First-principles data

Crystal & Space group & Method & Result \\
\hline
Ga$_{3}$V$_{4}$Hf$_{2}$C$_{3}$ & C2/c & DFT-r2SCAN & calculated electronic band gap 0.00 eV \\
AcH(CN$_{2}$) & P2$_{1}$/m & DFT-r2SCAN & hole effective mass at 20° from [10$\bar{1}$] 1.3 m_0; hole effective mass at 9° from [101] 1.9 m_0; m$_{h}$* along b 3.1 m_0 \\
BiLaO$_{2}$Cl$_{2}$ & P4mm & DFT-r2SCAN & EFG V$_{zz}$ (La) -0.24 ×10²¹ V/m²; La quadrupolar asymmetry parameter η$_{Q}$ 0.00; size of the La NMR quadrupolar coupling C$_{Q}$ 1.21 MHz; highest La NQR frequency 0.259 MHz; EFG V$_{zz}$ (Bi) -9.50 ×10²¹ V/m²; Bi quadrupolar asymmetry parameter η$_{Q}$ 0.00 \\
Zr$_{5}$CBi$_{3}$ & P6$_{3}$/mcm & DFT-r2SCAN & reflectance at 450 nm 50 %; reflectance at 550 nm 51 %; reflectance at 633 nm 54 %; reflectance at 650 nm 54 % \\
In$_{3}$Cu$_{8}$Zr & P3m1 & DFT-r2SCAN & L* 86; color coordinate a* 0.00; color parameter b* 8; C* (CIELAB color) 8 \\
WMnCeKO$_{6}$ & R3m & DFT-HSE06 & magnitude of the largest Mn magnetic moment within atomic spheres 4.12 Bohr magnetons; magnitude of the largest Ce magnetic moment within atomic spheres 0.95 Bohr magnetons \\
ScSe & P63/mmc & DFT-r2SCAN & nearest-neighbour Sc–Se distance 2.68 Å \\
ZnIr$_{5}$Mg$_{2}$B$_{2}$ & P4/mbm & DFT-r2SCAN & nearest-neighbour Ir–B distance 2.15 Å; nearest-neighbour Ir–Zn distance 2.58 Å; nearest-neighbour Mg–B distance 2.61 Å \\